First-principles data

HSE06 gives Ge on the Ga site (Ge_Ga) (9-fold site) in CaAg6Ga4 [P-6m2, hexagonal] (1 of 12 replaced) a DOS within ~0.4 eV of E_F of 0.310 states/eV per atom.

LDA gives neutral antisite Sc on the Se sublattice (Sc_Se) (5-fold site) in MgY3Sc3Se8 [R-3m, rhombohedral] (30-atom supercell) a DOS within ~0.4 eV of E_F of 0.490 states/eV per atom.

r²SCAN predicts that Sc5Pt4Sn(101) surface [P4/mmm, tetragonal] (film thickness 12.8 Å) has a mean NN distance of 2.763 Å, a slab thickness d between the centres of the outermost atoms of 12.05 Å and a minimum interatomic distance of 2.636 Å.

rMS-RPBEl predicts that a neutral Mg monovacancy (V_Mg) (10-fold site) in Mg6AuBi2 [P-62m, hexagonal] (relative to the pure elements, supercell of 27 atoms) (remark: doubtful: it includes the strain energy of another functional's geometry) has an E_form of 1.29 eV.